At the r²SCAN level, CaAu5Ga2 (space group Immm) shows a principal component of the electric field gradient at the calcium site of 1.76 ×10²¹ V/m², a quadrupole asymmetry parameter for calcium of 0.54, a magnitude of the Ca quadrupole coupling constant of 1.74 MHz, a highest ν_NQR(Ca) of 0.361 MHz, a principal component of the electric field gradient at the gallium site of 8.63 ×10²¹ V/m² and a quadrupole asymmetry parameter for gallium of 0.30. At the r²SCAN level, SrAgP (space group P-6m2) shows a principal component of the electric field gradient at the strontium site of -2.03 ×10²¹ V/m², a quadrupole asymmetry parameter for strontium of 0.00, a magnitude of the Sr quadrupole coupling constant of 14.9 MHz, a highest ν_NQR(Sr) of 2.49 MHz, a principal component of the electric field gradient at the silver site of 24.1 ×10²¹ V/m² and a quadrupole asymmetry parameter for silver of 0.00. According to r2SCAN+rVV10, Pd(NH3)4Cl2·4NH3 (space group P21/c) has a principal component of the electric field gradient at the chlorine site of -0.86 ×10²¹ V/m², a quadrupole asymmetry parameter for chlorine of 0.59, a magnitude of the Cl quadrupole coupling constant of 1.70 MHz and a highest ν_NQR(Cl) of 0.896 MHz. According to r2SCAN+U, CoZrSbO6 (space group P42nm) has a principal component of the electric field gradient at the cobalt site of 19.9 ×10²¹ V/m², a quadrupole asymmetry parameter for cobalt of 0.14, a magnitude of the Co quadrupole coupling constant of 202 MHz, a highest ν_NQR(Co) of 43.2 MHz, a principal component of the electric field gradient at the zirconium site of 7.73 ×10²¹ V/m² and a quadrupole asymmetry parameter for zirconium of 0.16. According to r²SCAN, tetragonal Ca5InSn4 (space group P4/mmm, #123) has a principal component of the electric field gradient at the indium site of -16.7 ×10²¹ V/m², a quadrupole asymmetry parameter for indium of 0.00, a magnitude of the In quadrupole coupling constant of 312 MHz and a highest ν_NQR(In) of 52.0 MHz. According to r2SCAN+rVV10, C9H21CuIN3 (space group P-1) has a principal component of the electric field gradient at the copper site of 10.0 ×10²¹ V/m², a quadrupole asymmetry parameter for copper of 0.93, a magnitude of the Cu quadrupole coupling constant of 53.4 MHz, a highest ν_NQR(Cu) of 30.3 MHz, a principal component of the electric field gradient at the iodine site of 37.0 ×10²¹ V/m² and a quadrupole asymmetry parameter for iodine of 0.03. At the r²SCAN level, monoclinic Eu2V2O7 (space group C2/m, #12) shows a principal component of the electric field gradient at the vanadium site of 2.68 ×10²¹ V/m², a quadrupole asymmetry parameter for vanadium of 0.18, a magnitude of the V quadrupole coupling constant of 3.37 MHz and a highest ν_NQR(V) of 0.719 MHz. According to r2SCAN+U, orthorhombic FrCuNiF6 (space group Imma, #74) has a principal component of the electric field gradient at the francium site of -0.47 ×10²¹ V/m², a quadrupole asymmetry parameter for francium of 0.19, a principal component of the electric field gradient at the copper site of 4.98 ×10²¹ V/m², a quadrupole asymmetry parameter for copper of 0.04, a magnitude of the Cu quadrupole coupling constant of 26.5 MHz and a highest ν_NQR(Cu) of 13.2 MHz. At the r2SCAN+rVV10 level, monoclinic C8H12CdN6S4 (space group P21/c, #14) shows a principal component of the electric field gradient at the cadmium site of -6.75 ×10²¹ V/m² and a quadrupole asymmetry parameter for cadmium of 0.51. According to r²SCAN, trigonal Rh2Se3 (space group P-31c, #163) has a principal component of the electric field gradient at the selenium site of 10.8 ×10²¹ V/m² and a quadrupole asymmetry parameter for selenium of 0.05. According to r2SCAN+rVV10, C24H24MnN6O10 (space group P-1) has a principal component of the electric field gradient at the manganese site of 5.92 ×10²¹ V/m², a quadrupole asymmetry parameter for manganese of 0.74, a magnitude of the Mn quadrupole coupling constant of 47.2 MHz and a highest ν_NQR(Mn) of 13.0 MHz. According to r²SCAN, tetragonal CaGe2P2 (space group P42mc, #105) has a principal component of the electric field gradient at the phosphorus site of -6.96 ×10²¹ V/m² and a quadrupole asymmetry parameter for phosphorus of 0.56. At the r²SCAN level, orthorhombic Pd14AgZn (space group Amm2, #38) shows a principal component of the electric field gradient at the silver site of 4.25 ×10²¹ V/m², a quadrupole asymmetry parameter for silver of 0.19, a principal component of the electric field gradient at the zinc site of 1.67 ×10²¹ V/m², a quadrupole asymmetry parameter for zinc of 0.40, a magnitude of the Zn quadrupole coupling constant of 4.92 MHz and a highest ν_NQR(Zn) of 1.43 MHz. According to r2SCAN+rVV10, monoclinic LiMnP2S6 (space group C2, #5) has a principal component of the electric field gradient at the lithium site of -0.041 ×10²¹ V/m², a quadrupole asymmetry parameter for lithium of 0.36, a magnitude of the Li quadrupole coupling constant of 0.040 MHz, a highest ν_NQR(Li) of 0.020 MHz, a principal component of the electric field gradient at the manganese site of 3.38 ×10²¹ V/m² and a quadrupole asymmetry parameter for manganese of 0.21. According to r²SCAN, pyrite-type palladium disulfide (space group Pa-3, #205) has a principal component of the electric field gradient at the sulfur site of 15.2 ×10²¹ V/m², a quadrupole asymmetry parameter for sulfur of 0.00, a magnitude of the S quadrupole coupling constant of 25.4 MHz and a highest ν_NQR(S) of 12.7 MHz. According to r2SCAN+rVV10, monoclinic Li2ThTe3 (space group C2/m, #12) has a principal component of the electric field gradient at the thorium site of 2.31 ×10²¹ V/m², a quadrupole asymmetry parameter for thorium of 0.22, a magnitude of the Th quadrupole coupling constant of 173 MHz and a highest ν_NQR(Th) of 51.5 MHz. According to r²SCAN, orthorhombic LiBa2Ag4Al5 (space group Amm2, #38) has a principal component of the electric field gradient at the lithium site of 0.12 ×10²¹ V/m², a quadrupole asymmetry parameter for lithium of 0.51, a magnitude of the Li quadrupole coupling constant of 0.115 MHz and a highest ν_NQR(Li) of 0.060 MHz. According to r2SCAN+rVV10, triclinic C10H9O3N2Cl·H2O (space group P1, #1) has a principal component of the electric field gradient at the chlorine site of 34.7 ×10²¹ V/m², a quadrupole asymmetry parameter for chlorine of 0.14, a magnitude of the Cl quadrupole coupling constant of 68.6 MHz and a highest ν_NQR(Cl) of 34.4 MHz. According to r2SCAN+U, orthorhombic CsCuBrF2 (space group Cmcm, #63) has a principal component of the electric field gradient at the cesium site of 6.93 ×10²¹ V/m², a quadrupole asymmetry parameter for cesium of 0.79, a magnitude of the Cs quadrupole coupling constant of 0.575 MHz, a highest ν_NQR(Cs) of 0.115 MHz, a principal component of the electric field gradient at the copper site of 12.6 ×10²¹ V/m² and a quadrupole asymmetry parameter for copper of 0.01. According to r2SCAN+U+rVV10, rhombohedral RbSr3Cu4Cl12 (space group R32, #155) has a principal component of the electric field gradient at the rubidium site of -0.20 ×10²¹ V/m², a quadrupole asymmetry parameter for rubidium of 0.00, a magnitude of the Rb quadrupole coupling constant of 0.655 MHz, a highest ν_NQR(Rb) of 0.327 MHz, a principal component of the electric field gradient at the strontium site of -1.64 ×10²¹ V/m² and a quadrupole asymmetry parameter for strontium of 0.86. At the r²SCAN level, orthorhombic Ca3CuGe2 (space group Pnma, #62) shows a principal component of the electric field gradient at the copper site of 7.66 ×10²¹ V/m², a quadrupole asymmetry parameter for copper of 0.04, a magnitude of the Cu quadrupole coupling constant of 40.7 MHz and a highest ν_NQR(Cu) of 20.4 MHz. At the r²SCAN level, monoclinic La2RuAuIn (space group P21/m, #11) shows a principal component of the electric field gradient at the ruthenium site of -17.5 ×10²¹ V/m², a quadrupole asymmetry parameter for ruthenium of 0.19, a magnitude of the Ru quadrupole coupling constant of 194 MHz, a highest ν_NQR(Ru) of 57.9 MHz, a principal component of the electric field gradient at the indium site of -18.8 ×10²¹ V/m² and a quadrupole asymmetry parameter for indium of 0.04. At the r²SCAN level, cubic BaMg3Ni (space group Pm-3m, #221) shows a principal component of the electric field gradient at the barium site of 0.00 ×10²¹ V/m², a principal component of the electric field gradient at the magnesium site of -2.93 ×10²¹ V/m², a quadrupole asymmetry parameter for magnesium of 0.00, a magnitude of the Mg quadrupole coupling constant of 14.1 MHz, a highest ν_NQR(Mg) of 4.23 MHz and a principal component of the electric field gradient at the nickel site of 0.00 ×10²¹ V/m². According to r²SCAN, orthorhombic Zr3NiIr2InGa2 (space group Amm2, #38) has a principal component of the electric field gradient at the nickel site of 3.43 ×10²¹ V/m², a quadrupole asymmetry parameter for nickel of 0.10, a magnitude of the Ni quadrupole coupling constant of 13.4 MHz, a highest ν_NQR(Ni) of 6.74 MHz, a principal component of the electric field gradient at the indium site of 7.76 ×10²¹ V/m² and a quadrupole asymmetry parameter for indium of 0.72. According to r2SCAN+U+rVV10, CsRbMnBr4 (space group P21/m) has a principal component of the electric field gradient at the cesium site of 2.44 ×10²¹ V/m², a quadrupole asymmetry parameter for cesium of 0.84, a magnitude of the Cs quadrupole coupling constant of 0.203 MHz, a highest ν_NQR(Cs) of 0.040 MHz, a principal component of the electric field gradient at the rubidium site of -2.90 ×10²¹ V/m² and a quadrupole asymmetry parameter for rubidium of 0.67. At the r2SCAN+rVV10 level, triclinic (O2)AuF6 (space group P-1, #2) shows a principal component of the electric field gradient at the oxygen site of -16.9 ×10²¹ V/m², a quadrupole asymmetry parameter for oxygen of 0.37, a magnitude of the O quadrupole coupling constant of 10.4 MHz and a highest ν_NQR(O) of 3.05 MHz. At the r²SCAN level, La2MgSnO6 (space group R-3) shows a principal component of the electric field gradient at the lanthanum site of 14.8 ×10²¹ V/m², a quadrupole asymmetry parameter for lanthanum of 0.00, a magnitude of the La quadrupole coupling constant of 73.9 MHz, a highest ν_NQR(La) of 15.8 MHz, a principal component of the electric field gradient at the magnesium site of 0.43 ×10²¹ V/m² and a quadrupole asymmetry parameter for magnesium of 0.00. At the r2SCAN+U level, orthorhombic ZnNiSnO(PO4)2 (space group Pnma, #62) shows a principal component of the electric field gradient at the zinc site of -2.42 ×10²¹ V/m², a quadrupole asymmetry parameter for zinc of 0.07, a magnitude of the Zn quadrupole coupling constant of 7.14 MHz, a highest ν_NQR(Zn) of 2.14 MHz, a principal component of the electric field gradient at the nickel site of -4.50 ×10²¹ V/m² and a quadrupole asymmetry parameter for nickel of 0.60. At the r²SCAN level, orthorhombic SrPtIn4 (space group Pmma, #51) shows a principal component of the electric field gradient at the strontium site of -4.03 ×10²¹ V/m², a quadrupole asymmetry parameter for strontium of 0.72, a magnitude of the Sr quadrupole coupling constant of 29.7 MHz and a highest ν_NQR(Sr) of 4.74 MHz. According to r²SCAN, tetragonal La2Ni4ZnAs3 (space group P-4m2, #115) has a principal component of the electric field gradient at the lanthanum site of -2.94 ×10²¹ V/m², a quadrupole asymmetry parameter for lanthanum of 0.88, a magnitude of the La quadrupole coupling constant of 14.6 MHz, a highest ν_NQR(La) of 2.87 MHz, a principal component of the electric field gradient at the zinc site of -0.88 ×10²¹ V/m² and a quadrupole asymmetry parameter for zinc of 0.00. At the r²SCAN level, cubic MgInGa4 (space group F-43m, #216) shows a principal component of the electric field gradient at the magnesium site of 0.00 ×10²¹ V/m², a principal component of the electric field gradient at the indium site of 0.00 ×10²¹ V/m², a principal component of the electric field gradient at the gallium site of -0.96 ×10²¹ V/m², a quadrupole asymmetry parameter for gallium of 0.00, a magnitude of the Ga quadrupole coupling constant of 3.97 MHz and a highest ν_NQR(Ga) of 1.98 MHz. At the r²SCAN level, tetragonal MgRh2Al (space group P4/mmm, #123) shows a principal component of the electric field gradient at the magnesium site of 0.21 ×10²¹ V/m², a quadrupole asymmetry parameter for magnesium of 0.00, a magnitude of the Mg quadrupole coupling constant of 0.996 MHz, a highest ν_NQR(Mg) of 0.299 MHz, a principal component of the electric field gradient at the rhodium site of 0.56 ×10²¹ V/m² and a quadrupole asymmetry parameter for rhodium of 0.00.